Relaxed structures from a DFT study of cyclo[CCHCHCHCH] adsorbed on Rh(100)

They can include metastable forms and reference structures, such as a clean host or a free molecule. Learned potentials proposed many of the starting structures, and made any amorphous part.

A slab (C5H4Rh80), relaxed in rev-vdW-DF2 with the first 48 atoms held:
89
Lattice="10.7803 0 0 0 10.7803 0 0 0 22.5" pbc="T T F"
Rh 0 0 6
Rh 2.695 0 6
Rh 5.39 0 6
Rh 8.085 0 6
Rh 0 2.695 6
Rh 2.695 2.695 6
Rh 5.39 2.695 6
Rh 8.085 2.695 6
Rh 0 5.39 6
Rh 2.695 5.39 6
Rh 5.39 5.39 6
Rh 8.085 5.39 6
Rh 0 8.085 6
Rh 2.695 8.085 6
Rh 5.39 8.085 6
Rh 8.085 8.085 6
Rh 1.347 1.347 7.906
Rh 4.043 1.347 7.906
Rh 6.738 1.347 7.906
Rh 9.433 1.347 7.906
Rh 1.347 4.043 7.906
Rh 4.043 4.043 7.906
Rh 6.738 4.043 7.906
Rh 9.433 4.043 7.906
Rh 1.347 6.738 7.906
Rh 4.043 6.738 7.906
Rh 6.738 6.738 7.906
Rh 9.433 6.738 7.906
Rh 1.347 9.433 7.906
Rh 4.043 9.433 7.906
Rh 6.738 9.433 7.906
Rh 9.433 9.433 7.906
Rh 0 0 9.811
Rh 2.695 0 9.811
Rh 5.39 0 9.811
Rh 8.085 0 9.811
Rh 0 2.695 9.811
Rh 2.695 2.695 9.811
Rh 5.39 2.695 9.811
Rh 8.085 2.695 9.811
Rh 0 5.39 9.811
Rh 2.695 5.39 9.811
Rh 5.39 5.39 9.811
Rh 8.085 5.39 9.811
Rh 0 8.085 9.811
Rh 2.695 8.085 9.811
Rh 5.39 8.085 9.811
Rh 8.085 8.085 9.811
Rh 1.351 1.344 11.724
Rh 4.038 1.344 11.741
Rh 6.742 1.345 11.73
Rh 9.436 1.348 11.727
Rh 1.347 4.039 11.727
Rh 4.042 4.039 11.734
Rh 6.739 4.045 11.728
Rh 9.434 4.042 11.724
Rh 1.351 6.734 11.731
Rh 4.054 6.738 11.745
Rh 6.727 6.749 11.744
Rh 9.431 6.737 11.728
Rh 1.351 9.437 11.741
Rh 4.045 9.43 11.733
Rh 6.738 9.422 11.745
Rh 9.437 9.434 11.734
Rh 8.1 0.005 13.548
Rh 5.396 2.696 13.544
Rh 2.69 5.376 13.548
Rh 0 8.08 13.545
Rh 0.002 0.011 13.553
Rh 2.684 2.694 13.553
Rh 8.085 2.695 13.552
Rh 10.777 2.699 13.552
Rh 0.001 5.391 13.552
Rh 5.395 5.363 13.553
Rh 8.09 5.386 13.555
Rh 2.71 8.072 13.576
Rh 8.114 8.081 13.553
Rh 5.403 10.768 13.574
Rh 2.654 0.039 13.725
Rh 5.448 8.03 13.745
C 3.483 9.996 15.278
C 3.225 8.576 15.559
C 4.899 10.27 15.56
C 4.534 7.952 15.795
C 5.539 8.968 15.795
H 5.225 0.409 16.061
H 2.312 8.24 16.064
H 4.66 6.962 16.235
H 6.532 8.854 16.229

A slab (C5H4Rh80), relaxed in rev-vdW-DF2 with the first 48 atoms held:
89
Lattice="10.7803 0 0 0 10.7803 0 0 0 22.5" pbc="T T F"
Rh 0 0 6
Rh 2.695 0 6
Rh 5.39 0 6
Rh 8.085 0 6
Rh 0 2.695 6
Rh 2.695 2.695 6
Rh 5.39 2.695 6
Rh 8.085 2.695 6
Rh 0 5.39 6
Rh 2.695 5.39 6
Rh 5.39 5.39 6
Rh 8.085 5.39 6
Rh 0 8.085 6
Rh 2.695 8.085 6
Rh 5.39 8.085 6
Rh 8.085 8.085 6
Rh 1.347 1.347 7.906
Rh 4.043 1.347 7.906
Rh 6.738 1.347 7.906
Rh 9.433 1.347 7.906
Rh 1.347 4.043 7.906
Rh 4.043 4.043 7.906
Rh 6.738 4.043 7.906
Rh 9.433 4.043 7.906
Rh 1.347 6.738 7.906
Rh 4.043 6.738 7.906
Rh 6.738 6.738 7.906
Rh 9.433 6.738 7.906
Rh 1.347 9.433 7.906
Rh 4.043 9.433 7.906
Rh 6.738 9.433 7.906
Rh 9.433 9.433 7.906
Rh 0 0 9.811
Rh 2.695 0 9.811
Rh 5.39 0 9.811
Rh 8.085 0 9.811
Rh 0 2.695 9.811
Rh 2.695 2.695 9.811
Rh 5.39 2.695 9.811
Rh 8.085 2.695 9.811
Rh 0 5.39 9.811
Rh 2.695 5.39 9.811
Rh 5.39 5.39 9.811
Rh 8.085 5.39 9.811
Rh 0 8.085 9.811
Rh 2.695 8.085 9.811
Rh 5.39 8.085 9.811
Rh 8.085 8.085 9.811
Rh 1.339 1.344 11.729
Rh 4.039 1.346 11.729
Rh 6.733 1.345 11.737
Rh 1.338 4.042 11.725
Rh 4.042 4.043 11.726
Rh 6.748 4.028 11.744
Rh 9.43 4.04 11.738
Rh 1.348 6.74 11.722
Rh 4.04 6.737 11.722
Rh 6.736 6.738 11.725
Rh 9.43 6.746 11.727
Rh 1.343 9.432 11.722
Rh 4.043 9.433 11.727
Rh 6.746 9.447 11.738
Rh 9.427 1.345 11.751
Rh 9.427 9.444 11.755
Rh 2.692 2.701 13.543
Rh 5.364 2.702 13.546
Rh 0.002 5.41 13.546
Rh 8.084 5.4 13.549
Rh 8.08 8.063 13.543
Rh 2.685 10.776 13.55
Rh 5.347 10.776 13.549
Rh 0.036 2.724 13.587
Rh 2.692 5.391 13.551
Rh 5.388 5.395 13.55
Rh 0.011 8.081 13.552
Rh 2.696 8.082 13.55
Rh 5.386 8.08 13.551
Rh 8.034 2.711 13.669
Rh 0.079 10.775 13.663
Rh 7.995 10.748 13.751
C 9.676 0.564 15.121
C 9.384 2.015 15.312
C 7.974 2.096 15.701
C 8.606 10.58 15.746
H 10.123 2.69 15.784
C 7.5 0.712 15.861
H 8.654 9.555 16.111
H 6.533 0.464 16.299
H 7.541 2.912 16.285

A slab (C5H4Rh80), relaxed in rev-vdW-DF2 with the first 48 atoms held:
89
Lattice="10.7803 0 0 0 10.7803 0 0 0 22.5" pbc="T T F"
Rh 0 0 6
Rh 2.695 0 6
Rh 5.39 0 6
Rh 8.085 0 6
Rh 0 2.695 6
Rh 2.695 2.695 6
Rh 5.39 2.695 6
Rh 8.085 2.695 6
Rh 0 5.39 6
Rh 2.695 5.39 6
Rh 5.39 5.39 6
Rh 8.085 5.39 6
Rh 0 8.085 6
Rh 2.695 8.085 6
Rh 5.39 8.085 6
Rh 8.085 8.085 6
Rh 1.347 1.347 7.906
Rh 4.043 1.347 7.906
Rh 6.738 1.347 7.906
Rh 9.433 1.347 7.906
Rh 1.347 4.043 7.906
Rh 4.043 4.043 7.906
Rh 6.738 4.043 7.906
Rh 9.433 4.043 7.906
Rh 1.347 6.738 7.906
Rh 4.043 6.738 7.906
Rh 6.738 6.738 7.906
Rh 9.433 6.738 7.906
Rh 1.347 9.433 7.906
Rh 4.043 9.433 7.906
Rh 6.738 9.433 7.906
Rh 9.433 9.433 7.906
Rh 0 0 9.811
Rh 2.695 0 9.811
Rh 5.39 0 9.811
Rh 8.085 0 9.811
Rh 0 2.695 9.811
Rh 2.695 2.695 9.811
Rh 5.39 2.695 9.811
Rh 8.085 2.695 9.811
Rh 0 5.39 9.811
Rh 2.695 5.39 9.811
Rh 5.39 5.39 9.811
Rh 8.085 5.39 9.811
Rh 0 8.085 9.811
Rh 2.695 8.085 9.811
Rh 5.39 8.085 9.811
Rh 8.085 8.085 9.811
Rh 4.042 1.346 11.725
Rh 9.436 1.343 11.737
Rh 1.333 1.356 11.739
Rh 6.752 1.358 11.744
Rh 4.035 4.04 11.727
Rh 6.74 4.04 11.738
Rh 1.348 6.733 11.722
Rh 4.04 6.738 11.722
Rh 6.738 6.728 11.725
Rh 9.436 6.729 11.729
Rh 1.348 9.433 11.727
Rh 4.043 9.431 11.721
Rh 6.737 9.432 11.725
Rh 9.434 9.429 11.729
Rh 1.336 4.037 11.755
Rh 9.435 4.037 11.751
Rh 2.717 2.69 13.543
Rh 5.38 2.694 13.549
Rh 5.371 5.392 13.546
Rh 0.005 8.075 13.55
Rh 8.08 8.082 13.543
Rh 0.005 10.737 13.549
Rh 5.385 10.778 13.55
Rh 8.078 10.754 13.546
Rh 2.7 5.402 13.552
Rh 8.057 5.427 13.587
Rh 2.699 8.086 13.55
Rh 5.39 8.082 13.551
Rh 2.701 10.776 13.551
Rh 8.07 2.644 13.67
Rh 0.006 5.468 13.662
Rh 0.033 2.604 13.752
C 10.22 4.287 15.123
C 8.768 3.997 15.313
C 8.684 2.588 15.702
C 0.201 3.215 15.748
H 8.093 4.739 15.782
C 10.068 2.111 15.863
H 1.226 3.262 16.115
H 10.314 1.144 16.302
H 7.867 2.157 16.288

A slab (C5H4Rh80), relaxed in rev-vdW-DF2 with the first 48 atoms held:
89
Lattice="10.7803 0 0 0 10.7803 0 0 0 22.5" pbc="T T F"
Rh 0 0 6
Rh 2.695 0 6
Rh 5.39 0 6
Rh 8.085 0 6
Rh 0 2.695 6
Rh 2.695 2.695 6
Rh 5.39 2.695 6
Rh 8.085 2.695 6
Rh 0 5.39 6
Rh 2.695 5.39 6
Rh 5.39 5.39 6
Rh 8.085 5.39 6
Rh 0 8.085 6
Rh 2.695 8.085 6
Rh 5.39 8.085 6
Rh 8.085 8.085 6
Rh 1.347 1.347 7.906
Rh 4.043 1.347 7.906
Rh 6.738 1.347 7.906
Rh 9.433 1.347 7.906
Rh 1.347 4.043 7.906
Rh 4.043 4.043 7.906
Rh 6.738 4.043 7.906
Rh 9.433 4.043 7.906
Rh 1.347 6.738 7.906
Rh 4.043 6.738 7.906
Rh 6.738 6.738 7.906
Rh 9.433 6.738 7.906
Rh 1.347 9.433 7.906
Rh 4.043 9.433 7.906
Rh 6.738 9.433 7.906
Rh 9.433 9.433 7.906
Rh 0 0 9.811
Rh 2.695 0 9.811
Rh 5.39 0 9.811
Rh 8.085 0 9.811
Rh 0 2.695 9.811
Rh 2.695 2.695 9.811
Rh 5.39 2.695 9.811
Rh 8.085 2.695 9.811
Rh 0 5.39 9.811
Rh 2.695 5.39 9.811
Rh 5.39 5.39 9.811
Rh 8.085 5.39 9.811
Rh 0 8.085 9.811
Rh 2.695 8.085 9.811
Rh 5.39 8.085 9.811
Rh 8.085 8.085 9.811
Rh 1.346 1.344 11.729
Rh 4.043 1.347 11.725
Rh 6.737 1.346 11.721
Rh 9.433 1.348 11.727
Rh 1.345 4.038 11.737
Rh 6.739 4.042 11.725
Rh 4.028 4.053 11.744
Rh 9.447 4.051 11.739
Rh 4.041 6.735 11.738
Rh 6.746 6.735 11.727
Rh 1.344 9.425 11.729
Rh 4.042 9.423 11.725
Rh 6.74 9.433 11.722
Rh 9.432 9.428 11.722
Rh 1.345 6.732 11.751
Rh 9.445 6.732 11.756
Rh 2.702 2.669 13.546
Rh 5.395 2.693 13.55
Rh 10.776 2.652 13.549
Rh 5.401 5.389 13.549
Rh 8.064 5.385 13.543
Rh 5.41 8.087 13.546
Rh 2.701 10.778 13.542
Rh 10.776 10.77 13.55
Rh 8.082 0.001 13.55
Rh 8.08 2.691 13.551
Rh 2.724 8.123 13.587
Rh 8.081 8.097 13.552
Rh 5.391 10.778 13.551
Rh 2.711 5.34 13.669
Rh 10.774 8.164 13.662
Rh 10.749 5.3 13.753
C 0.563 6.984 15.124
C 2.015 6.697 15.313
C 2.104 5.288 15.702
C 10.585 5.91 15.749
H 2.689 7.441 15.781
C 0.722 4.809 15.864
H 9.56 5.954 16.117
H 0.479 3.84 16.303
H 2.923 4.861 16.288
